First-principles data

At the LAK on r²SCAN geometries level, an O atom (bonded to 1 In, 1 Ga and 2 Zn; 2.68 Å from the defect) at an O vacancy (charge +2; the missing O was bonded to 1 In, 2 Ga and 1 Zn; nearest metals Ga at 1.9 Å, Ga at 2.0 Å, Zn at 2.1 Å, In at 2.5 Å and Zn at 3.7 Å) in a-InGaZnO4 at a low density of 5.24 g/cm³ (remark: such values missed their lab check; a learned potential made the glass; includes a lasting rearrangement of the glass) shows a ¹⁷O C_Q of -2.34 MHz.
According to HSE06 on r²SCAN geometries, an O atom (bonded to 1 In, 2 Ga and 1 Zn; 3.15 Å from the defect) at interstitial H (charge -1; as H on metal; nearest metals Zn at 1.7 Å, Zn at 1.7 Å, Ga at 2.5 Å, Zn at 3.0 Å and Ga at 3.2 Å) in amorphous In-Ga-Zn-O (In:Ga:Zn = 1:1:2) (remark: such values missed their lab check; a learned potential made the glass; usually not the lowest form at this charge) has a ¹⁷O C_Q of -2.72 MHz.
At the LAK on r²SCAN geometries level, an O atom (bonded to 1 In, 1 Ga and 1 Zn; 3.07 Å from the defect) at an O vacancy holding one H (charge -1; as H on metal; the missing O was bonded to 1 In and 2 Ga; nearest metals Ga at 1.5 Å, Ga at 1.7 Å, In at 2.7 Å, Zn at 3.1 Å and In at 3.5 Å) in amorphous In-Ga-Zn oxide (In:Ga:Zn = 1:3:2) (remark: such values missed their lab check; a learned potential made the glass; metals trap two of the electrons, and in HSE06 such forms are almost never as stable as charge +1) shows a ¹⁷O C_Q of 4.87 MHz.
According to LAK on r²SCAN geometries, an O atom (bonded to 2 In and 2 Zn; 3.40 Å from the defect) at interstitial H (charge +1; as a hydroxyl; nearest metals Zn at 2.4 Å, Zn at 2.4 Å, In at 2.6 Å, Zn at 2.8 Å and Zn at 2.9 Å) in amorphous In-Ga-Zn oxide (In:Ga:Zn = 3:1:1) (remark: such values missed their lab check; a learned potential made the glass) has a ¹⁷O C_Q of 4.63 MHz.
According to HSE06 on r²SCAN geometries, an O atom (bonded to 3 In and 1 Zn; 3.64 Å from the defect) at an O vacancy holding two H (charge +2; as one H on metal and a hydroxyl; the missing O was bonded to 3 In; nearest metals In at 2.1 Å, In at 2.5 Å, Zn at 2.8 Å, In at 2.9 Å and Zn at 3.4 Å) in amorphous In-Ga-Zn-O (In:Ga:Zn = 4:2:3) (remark: such values missed their lab check; a learned potential made the glass) has a ¹⁷O C_Q of 1.93 MHz.
At the HSE06 on r²SCAN geometries level, an O atom (bonded to 2 In, 1 Ga and 1 Zn; 2.78 Å from the defect) at an O vacancy holding one H (charge -1; as H on metal; the missing O was bonded to 1 In, 1 Ga and 1 Zn; nearest metals In at 2.2 Å, In at 2.6 Å, Ga at 3.3 Å, Zn at 3.6 Å and Ga at 3.8 Å) in amorphous In-Ga-Zn-O (In:Ga:Zn = 2:1:1) (remark: such values missed their lab check; a learned potential made the glass; it may ionize in a larger cell; metals trap two of the electrons, and in HSE06 such forms are almost never as stable as charge +1; includes a lasting rearrangement of the glass) shows a ¹⁷O C_Q of 3.45 MHz.
At the r²SCAN level, an O atom (bonded to 1 In and 3 Zn at 1.98 to 2.22 Å) in a-InZnO (In:Zn = 5:1) (defect-free, melt-quenched sample 2) (remark: such values missed their lab check; a learned potential made the glass) shows a ¹⁷O C_Q of -3.05 MHz and an electric field gradient asymmetry parameter of 0.39.
According to LAK on r²SCAN geometries, an O atom (bonded to 4 Zn; 3.34 Å from the defect) at an O vacancy (charge 0; the missing O was bonded to 4 Zn; nearest metals Zn at 1.5 Å, Zn at 1.9 Å, Zn at 2.2 Å, Zn at 2.3 Å and Zn at 3.3 Å) in a-InZnO (In:Zn = 1:3) (remark: such values missed their lab check; a learned potential made the glass; includes a lasting rearrangement of the glass) has a ¹⁷O C_Q of 0.98 MHz.
According to r²SCAN, an O atom (bonded to 1 In, 1 Ga and 2 Zn; 3.82 Å from the defect) at an O vacancy holding one H (charge +1; as H on metal; the missing O was bonded to 3 Ga; nearest metals Ga at 1.8 Å, Ga at 2.3 Å, Ga at 2.8 Å, Ga at 3.0 Å and Ga at 3.1 Å) in amorphous In-Ga-Zn-O (In:Ga:Zn = 1:4:1) (remark: such values missed their lab check; a learned potential made the glass) has a ¹⁷O C_Q of -2.85 MHz and an electric field gradient asymmetry parameter of 0.39.
According to r²SCAN, an O atom (bonded to 3 In and 1 Zn; 3.53 Å from the defect) at interstitial H (charge -1; as a hydroxyl; nearest metals In at 2.5 Å, In at 2.8 Å, In at 2.8 Å, In at 3.1 Å and In at 3.4 Å) in a-InZnO (In:Zn = 2:1) (remark: such values missed their lab check; a learned potential made the glass; metals trap two of the electrons, and in HSE06 such forms are almost never as stable as charge +1; includes a lasting rearrangement of the glass; the sign means little, as η is near 1) has a ¹⁷O C_Q of 1.62 MHz and an electric field gradient asymmetry parameter of 0.99.
At the LAK on r²SCAN geometries level, an O atom (bonded to 4 Zn; 3.90 Å from the defect) at interstitial H (charge +1; as a hydroxyl; nearest metals Zn at 2.4 Å, Zn at 2.4 Å, Zn at 2.5 Å, Zn at 2.7 Å and Zn at 2.8 Å) in amorphous In-Ga-Zn-O (In:Ga:Zn = 1:1:4) (remark: such values missed their lab check; a learned potential made the glass) shows a ¹⁷O C_Q of 2.57 MHz.
According to LAK on r²SCAN geometries, an O atom (bonded to 3 In and 1 Zn; 2.50 Å from the defect) at interstitial H (charge +1; as a hydroxyl; nearest metals Zn at 2.5 Å, In at 2.5 Å, Zn at 2.7 Å, In at 2.8 Å and Ga at 3.5 Å) in amorphous In-Ga-Zn-O (In:Ga:Zn = 3:1:2) (remark: such values missed their lab check; a learned potential made the glass; includes a lasting rearrangement of the glass) has a ¹⁷O C_Q of 1.81 MHz.